Calculated properties

Q: What does r²SCAN+D3(BJ) give for a 2D slab of 2H-SnS₂ (1 ML)?
A: The electron affinity is 5.18 eV.
Experimentally, SnS2 (P-3m1) has an electron affinity of 4.2 eV.

Q: What does r²SCAN give for silicon replacing gallium in Th₂GaH₄ in I4/mcm (1-in-6 replacement)?
A: The substitution energy is -0.10 eV.

Q: What does PBEsol give for a (1 0 0)-oriented surface of TiNbO₄ in I-4m2 (slab thickness = 5.9 Å)?
A: The net moment is 0.02 μB/atom.

Q: What does WC give for a neutral vacancy on the magnesium sublattice (4-fold site) in Mg₃H₂Cl₄ in I4/mmm (36-site supercell, all Δμ = 0 relative to the elemental phases) (remark: doubtful: it includes the strain energy of another functional's geometry)?
A: The defect formation energy is 6.25 eV.

Q: What does PBEsol give for a neutral vacancy on the silicon sublattice in LaFeSi in P4/nmm (24 atoms per supercell)?
A: The density of states within about 0.4 eV of the Fermi level is 1.029 states/eV per atom.

Q: What does LDA give for a neutral vacancy on the selenium sublattice (site 2 of 3) in Mg₄SSe₃ in R3m (32-site supercell, all Δμ = 0 relative to the elemental phases)?
A: The defect formation energy is 3.96 eV.

Task: estimate the SevenNet-l3i5 (machine-learned potential) result for SnSi2Ge3 in Imm2 (remark: without LO-TO splitting).
Answer: top optical phonon 343 cm-1

Q: What does PBEsol give for tungsten replacing titanium (site 1 of 2) in TaTiNb₂C₂ in P3m1 (doped with 25% tungsten)?
A: The density of states within about 0.4 eV of the Fermi level is 0.525 states/eV per atom.